Computed values

PBEsol ΔSCF on r2SCAN geometries run on cubic GaSb, Va(Sb), charge -1, atom: Sb with 4 Ga at 2.64 to 2.70 Å, 4.3 Å from the defect (remark: such values missed their lab check, which had only other elements; metastable, as the same atoms form a lower defect; one k-point can split like atoms by about 0.3 eV) finished: binding-energy shift of the Sb 3d photoemission peak from its position in the defect-free material = -0.35 eV